Compound	Symmetry	Method	ΔEf [eV/atom]
MgGeAsP	I2₁2₁2₁, orthorhombic	MACE-MPA-0 (machine-learned potential)	-0.3
SnAu₂Ba₂	Immm, orthorhombic	GGA-PBEsol	-0.7
AlInCu₂Se₄	I-42m, tetragonal	PET-OMat-S (machine-learned potential)	-0.5
NiIrZrCd	F-43m, cubic	r²SCAN	-0.4